Calculated properties

At the transition-state theory on r²SCAN+rVV10 level, aniline adsorbed on (101) face of α-cristobalite (SiO2) bearing 4.9 silicon–hydrogen bonds per square nanometer (surface cell area 1.63 nm², p = 10 Pa) (remark: not checked against measurements) shows a log10 of the equilibrium fractional coverage by the intact molecule, ignoring reactions (250 °C) of -8.9. According to transition-state theory on optB88-vdW//r²SCAN+rVV10, bis(ethylcyclopentadienyl)ruthenium adsorbed on a full inhibitor layer of acetylacetone (enol) (bound by Hacac → C5H7O2* + ½ H2; 2.5 per nm²) on bare Ru(0001) (1.57 nm² cell, gas at 10 Pa) (remark: not checked against measurements; with estimated vibrations) has a log10 of the equilibrium fractional coverage by the intact molecule, ignoring reactions (250 °C) of -4.0. According to transition-state theory on rev-vdW-DF2//r²SCAN+rVV10, RuO4 adsorbed on a full inhibitor layer of pivalic acid (bound by tBuCOOH → C5H9O2* + ½ H2; 3.4 per nm²) on bare Cu(111) (1.48 nm² cell, gas at 10 Pa) (remark: not checked against measurements; the inhibitors move aside, over an unknown barrier; with estimated vibrations) has a log10 of the equilibrium fractional coverage by the intact molecule, ignoring reactions (250 °C) of 0.0. At the transition-state theory on HSE06-D3(BJ)//r²SCAN+rVV10 level, bis(ethylbenzene)molybdenum adsorbed on a full inhibitor layer of butylphosphonic acid (bound by BuPO3H2 + OH* → PC4H10O3* + H2O; 5.4 per nm²), less one molecule per cell, on amorphous Al2O3 with 7.2 OH/nm² (surface cell area 1.11 nm², p = 10 Pa) (remark: not checked against measurements; crowded by its periodic images; one patch of a glass that a learned potential made; the reference layer relaxed to a lower form; the slab has a lower form; with estimated vibrations) shows a log10 of the equilibrium fractional coverage by the intact molecule, ignoring reactions (250 °C) of -6.5. At the transition-state theory on r²SCAN+rVV10 level, tricarbonyl(trimethylenemethane)ruthenium adsorbed on a full inhibitor layer of aniline (bound by aniline → C6H6N* + ½ H2; 4.5 per nm²) on clean TiN(100) (surface cell area 1.78 nm², p = 10 Pa) (remark: not checked against measurements; its electronic state is in doubt; with estimated vibrations) shows a log10 of the equilibrium fractional coverage by the intact molecule, ignoring reactions (250 °C) of -10.4. According to transition-state theory on optB88-vdW//r²SCAN+rVV10, acetylacetone (enol) adsorbed on Si(100)-(2×1) with two H per dimer, one on each dimer atom (surface cell area 1.18 nm², p = 10 Pa) (remark: not checked against measurements) has a log10 of the equilibrium fractional coverage by the intact molecule, ignoring reactions (250 °C) of -8.7. At the transition-state theory on ωB97M-V//r²SCAN+rVV10 level, H2 adsorbed on a full inhibitor layer of butanethiol (bound by BuSH + OH* → C4H9S* + H2O; 3.0 per nm²) on hydroxylated monoclinic ZrO2 (-111) surface with a bridging OH density of 4.5 nm⁻² (surface cell area 1.33 nm², p = 10 Pa) (remark: r2SCAN+rVV10 missed its lab check on layers' densities and losses; the reference surface relaxed to a lower form) shows a log10 of the equilibrium fractional coverage by the intact molecule, ignoring reactions (250 °C) of -9.0. At the transition-state theory on rev-vdW-DF2//r²SCAN+rVV10 level, HfCl4 adsorbed on a full inhibitor layer of trimethoxy(propyl)silane (bound by Si(nPr)(OMe)3 + H* → SiC5H13O2* + CH4O; 2.5 per nm²) on amorphous HfO2 with 6.7 OH/nm² (surface cell area 1.19 nm², p = 10 Pa) (remark: not checked against measurements; it binds more strongly between the inhibitors; one patch of a glass that a learned potential made; rates may be too high at low temperature; with estimated vibrations) shows a log10 of the equilibrium fractional coverage by the intact molecule, ignoring reactions (250 °C) of -5.9. At the transition-state theory on r²SCAN+rVV10 level, bis(ethylcyclopentadienyl)ruthenium adsorbed on a full inhibitor layer of dichlorodimethylsilane (bound by SiMe2Cl2 + H* → SiC2H6Cl* + HCl; 2.6 per nm²), less one molecule per cell, on amorphous Si3N4 with 4.3×10¹⁴ cm⁻² NH2 and 4.3×10¹⁴ cm⁻² NH (surface cell area 1.16 nm², p = 10 Pa) (remark: not checked against measurements; one patch of a glass that a learned potential made; the slab has a lower form; with estimated vibrations) shows a log10 of the equilibrium fractional coverage by the intact molecule, ignoring reactions (250 °C) of -6.3. According to transition-state theory on rev-vdW-DF2//r²SCAN+rVV10, tetrakis(dimethylamido)hafnium adsorbed on a full inhibitor layer of (dimethylamino)trimethylsilane (bound by SiMe3(NMe2) → SiC5H14N* + ½ H2; 2.0 per nm²), less one molecule per cell, on bare Mo(110) (1.54 nm² cell, gas at 10 Pa) (remark: not checked against measurements; with estimated vibrations) has a log10 of the equilibrium fractional coverage by the intact molecule, ignoring reactions (250 °C) of 0.0. At the transition-state theory on rev-vdW-DF2//r²SCAN+rVV10 level, tetrakis(dimethylamido)hafnium adsorbed on a full inhibitor layer of trimethoxy(propyl)silane (bound by Si(nPr)(OMe)3 → SiC5H13O2* + CH2O* + ½ H2; 2.0 per nm²), less one molecule per cell, on bare W(110) (1.48 nm² cell, gas at 10 Pa) (remark: not checked against measurements; the reference layer relaxed to a lower form; with estimated vibrations) shows a log10 of the equilibrium fractional coverage by the intact molecule, ignoring reactions (250 °C) of -3.9. According to transition-state theory on HSE06-D3(BJ)//r²SCAN+rVV10, H2 adsorbed on a full inhibitor layer of (dimethylamino)trimethylsilane (bound by SiMe3(NMe2) + H* → SiC3H9* + C2H7N; 2.7 per nm²) on amorphous MoO3, OH coverage 4.1 nm⁻² (native MoOx model) (surface cell area 1.46 nm², p = 10 Pa) (remark: r2SCAN+rVV10 missed its lab check on layers' densities and losses; one patch of a glass that a learned potential made) has a log10 of the equilibrium fractional coverage by the intact molecule, ignoring reactions (250 °C) of -9.3.